At the WC level, MnB4 [Immm, orthorhombic] shows a magnetization M of 0.1 Bohr magnetons per atom. According to mBEEF, BaMn2F6 [P-31m, trigonal] (spins up-up-down) has a magnetization M of 0.4 Bohr magnetons per atom.